α-cristobalite SiO2(101) with 4.9 single silanols per nm², reaction B-O-H* + Hf(NMe2)4 → B-O-Hf(NMe2)3* + HNMe2 (next cycle's ligand exchange; following O-H* + BCl3 → O-BCl2* + HCl and then O-BCl2* + H2O → O-BCl(OH)* + HCl and then O-BCl(OH)* + H2O → O-B(OH)2* + HCl; the grafted B is bonded to one O of the surface), 1.63 nm² cell / r2SCAN+rVV10 / new Hf-O bond length in the product: 2.01 Å
hydroxylated (0001) face of hexagonal La2O3 at an areal OH density of 10.0 nm⁻², reaction HfCl4 → HfCl3* + Cl*, 1.20 nm² periodic slab model / r2SCAN+rVV10 (remark: other bonds change too; the slab has a lower form; the surface has many forms, and lower ones may exist) / newly formed Hf-O bond length in the product: 2.10 Å / newly formed Cl-La bond length in the product: 2.97 Å
β-Si3N4(0001) with 6.0 OH and 6.0 NH per nm², reaction O-H* + HfCp(NMe2)3 → O-Hf(C5H5)(NMe2)2* + HNMe2 (HfCp(NMe2)3 = (cyclopentadienyl)tris(dimethylamido)hafnium), 1.50 nm² cell / r2SCAN+rVV10 (remark: the slab has a lower form) / newly formed Hf-O bond length in the product: 2.04 Å
amorphous Al2O3 with 7.2×10¹⁴ OH/cm², reaction HfCl4 → HfCl3* + Cl*, 1.11 nm² periodic slab model / r2SCAN+rVV10 (remark: one patch of a glass that a learned potential made; other bonds change too; the product is barely a minimum; the slab has a lower form) / newly formed Hf-O bond length in the product: 2.28 Å / newly formed Cl-Al bond length in the product: 2.14 Å
hydroxylated rutile SnO2(110) with terminal OH at 4.7 nm⁻² and bridging OH at 4.7 nm⁻², reaction O-H* + HfCl4 → O-HfCl3* + HCl (first ligand exchange), 1.29 nm² simulation cell / r2SCAN+rVV10 (remark: sensitive to the slab's thickness) / new Hf-O bond length in the product: 1.89 Å
hydroxylated m-ZrO2(-111) surface (4.5 bridging OH/nm²), reaction O-H* + Hf(NMe2)4 → O-Hf(NMe2)3* + HNMe2 (Hf(NMe2)4 = tetrakis(dimethylamido)hafnium), 1.33 nm² periodic slab model / r2SCAN+rVV10 / newly formed Hf-O bond length in the product: 2.18 Å
OH-terminated a-WO3 (4.1 OH/nm²) as a model for tungsten native oxide, reaction O-H* + HfI4 → O-HfI3* + HI, 1.46 nm² periodic slab model / r2SCAN+rVV10 (remark: one patch of a glass that a learned potential made) / newly formed Hf-O bond length in the product: 1.97 Å
amorphous InGaZnO4 with 6.9 OH per nm², reaction O-H* + Hf(NMe2)4 → O-Hf(NMe2)3* + HNMe2 (first ligand exchange), 1.16 nm² cell / r2SCAN+rVV10 (remark: one patch of a glass that a learned potential made) / new Hf-O bond length in the product: 1.91 Å
amorphous Ta2O5 with 4.7×10¹⁴ OH/cm², reaction O-H* + Hf(OiPr)4 → O-Hf(OiPr)3* + iPrOH (Hf(OiPr)4 = tetraisopropoxohafnium), 1.27 nm² periodic slab model / r2SCAN+rVV10 (remark: one patch of a glass that a learned potential made; the path is probably at a poor site; the slab has a lower form) / newly formed Hf-O bond length in the product: 2.09 Å